Simulation summary

## OH-terminated α-cristobalite SiO2(101) with 4.9 single Si-OH groups per nm², band of the O-H stretch of weakly hydrogen-bonded OH bonded to Si (2 modes per cell) at the reacting site after the step O-MoCl4* + SiH4 → O-MoHCl3* + SiH3Cl (earlier: MoCl5 binds at O-H and loses Cl as HCl), computational cell 1.6 nm² in area
DFT-PBEsol results
remark: such values missed their lab check in r2SCAN+rVV10; the product may have lower forms
intensity-weighted mean harmonic frequency: 3556 cm^-1